Computed values

YInTe2Cl2, 2D form, biaxially strained in plane by +1.2% by PET-OMAD-S (machine-learned potential) => strain energy Es 1.444 meV per atom, average in-plane stress (tensile positive) 0.369 N/m
Mn2CoNiGe2 [No. 187], (0001) in-plane biaxial strain of -1% by PET-OMat-S (machine-learned potential) => strain energy Es 2.794 meV per atom, mean in-plane stress σ∥ (positive = tensile) -3.669 GPa
GeSi4C7 [No. 174], [11-20], [1-100] shear strain component = +1.5% by PBE+D3(BJ) => strain energy Es 1.649 meV per atom, σ_shear 2.735 GPa
Cu7Ni [No. 225], (001) in-plane biaxial strain of -1.6% by GFN1-xTB (tight binding) => strain energy Es 1.177 meV per atom, mean in-plane stress σ∥ (positive = tensile) -1.022 GPa